Calculated properties

| Crystal | Space group | System | Method | Average DOS within approximately ±0.4 eV of the Fermi level [states/eV per atom] |
|---|---|---|---|---|
| tetragonal TiRhCoAl | P4mm, tetragonal | neutral Al vacancy, 32-atom cell | vdW-DF2 | 0.567 |